- Q³ α-cristobalite SiO2(101) surface (4.9 SiOH nm⁻²), band of the skeletal bend at CH bonded to two C and Hf (mixed with the skeletal bend at C bonded to three C and Hf; Hf-C stretch of CH bonded to two C and Hf; the 3rd highest in wavenumber of 3 such; one mode per cell) at the reacting site after the step O-H* + Hf(MeCp)2Me(OMe) → O-Hf(MeCp)Me(OMe)* + MeCpH, cell area 1.6 nm²: r2SCAN+rVV10 (remark: the product may have lower forms) band composition (share of the assigned motion) 25 %